gas-phase reaction Ru(tmm)(CO)2 + HOSiH2OSiH2OH → RuH(OSiH2OSiH2OH)(tmm)(CO)2, second reactant: a molecular model of a pair of neighbouring silanols; surface modeled: silica; tmm: trimethylenemethane
functional: r²SCAN-D4//ωB97X-D3(BJ)
remark: not checked against measurements; the saddle lies below the product; a proton relay through the neighboring OH wasn't searched, and can be far lower
activation enthalpy at 298 K relative to the separated reactants on the singlet surface: 51.9 kJ mol⁻¹

gas-phase reaction Sb(OMe)3 + NH3 → Sb(NH2)(OMe)2 + MeOH
functional: CCSD(T)//PBE0-D3(BJ)
remark: not checked against measurements; the barrier from the reactants' complex may be much higher
Δ‡H (one step, 298 K, from separated reactants): 54.6 kJ mol⁻¹

exchange reaction SiHCl3(g) + BCl3(g) → SiCl4(g) + BHCl2(g)
functional: PBE0-D3(BJ)//ωB97X-D3(BJ)
remark: not checked against measurements
activation enthalpy at 298 K relative to the separated reactants on the singlet surface: 100.4 kJ mol⁻¹

gas-phase oxidative-addition pathway from RhCl(PF3) + CH4 to RhH(CH3)Cl(PF3)
functional: PBE0-D3(BJ)//ωB97X-D3(BJ)
remark: the same calculation in ωB97M-V missed its lab check on activation energies
activation enthalpy at 298 K relative to the separated reactants on the singlet surface: 0.0 kJ mol⁻¹

gas-phase reaction MoCpH(CO)3 + H2 → MoH2(CO)3 + CpH
functional: r²SCAN-D4//PBE0-D3(BJ)
remark: not checked against measurements; the saddle lies below the separated products; oxidative addition wasn't searched
Δ‡H (one step, 298 K, from separated reactants): 235.1 kJ mol⁻¹

gas-phase reaction Be(OMe)2 → BeH(OMe) + HCHO
functional: r²SCAN-D4//PBE0-D3(BJ)
remark: not checked against measurements; the saddle lies below the separated products
single-step barrier height in enthalpy at 298 K: 215.2 kJ mol⁻¹

gas-phase reaction Pt(acac)2 → Pt(acac)(CH3) + CH3C(O)CHCO, acac: acetylacetonate
functional: ωB97M(2)//PBE0-D3(BJ)
remark: the same calculation in ωB97M-V missed its lab check on main-group barriers; the saddle lies below the separated products; a bond opens before this saddle, over an unknown barrier
activation enthalpy of an individual reaction step at 298 K: 186.7 kJ mol⁻¹

gas-phase reaction Zr(OMe)3(OiPr) → Zr(OH)(OMe)3 + propene
functional: PBE0-D3(BJ)
remark: not checked against measurements
single-step barrier height in enthalpy at 298 K: 261.0 kJ mol⁻¹
single-step entropy of activation, ΔS‡, at 298 K and 1 bar: 3 J/(mol K)